Computed values

formula & case & theory & remark & initial-state O 1s binding-energy shift (relative to its element's mean in the defect-free film) [eV] & initial-state O 1s binding-energy shift (relative to the same atom without the defect) [eV] \\
\hline
amorphous InGaZnO4 (cooled at 270 K/ps) & O atom (bonded to 3 In and 1 Zn; to 2 In and 2 Zn without the defect; 2.66 Å from the defect) at interstitial H (charge -1; as H on metal; nearest metals Zn at 1.7 Å, In at 1.8 Å, Zn at 2.9 Å, Ga at 3.2 Å and In at 3.4 Å) & r2SCAN & not checked against measurements; a learned potential made the glass; usually not the lowest form at this charge; includes a lasting rearrangement of the glass; without the cell's charged background, about 0.2 eV higher per unit of positive charge; with the core hole its sign may differ & -0.41 & -0.78 \\
a-InGaZnO (In:Ga:Zn = 1:1:2) & O atom (bonded to 1 In, 1 Ga and 1 Zn; 3.26 Å from the defect) at an O vacancy holding one H (charge +1; as H on metal; the missing O was bonded to 1 In and 2 Zn; nearest metals Zn at 1.8 Å, Zn at 1.9 Å, In at 2.8 Å, Zn at 2.8 Å and Zn at 3.3 Å) & r2SCAN & not checked against measurements; a learned potential made the glass; without the cell's charged background, about 0.2 eV higher per unit of positive charge; with the core hole its sign may differ & -0.10 & 0.09 \\
a-InGaZnO (In:Ga:Zn = 1:4:1) & O atom (bonded to 3 Ga; to 1 In and 3 Ga without the defect; 3.28 Å from the defect) at an O vacancy (charge +2; the missing O was bonded to 1 In and 2 Ga; nearest metals Ga at 2.4 Å, In at 2.5 Å, Ga at 2.9 Å, Ga at 2.9 Å and Ga at 3.3 Å) & r2SCAN & not checked against measurements; a learned potential made the glass; without the cell's charged background, about 0.2 eV higher per unit of positive charge; with the core hole its sign may differ & 0.43 & 0.29 \\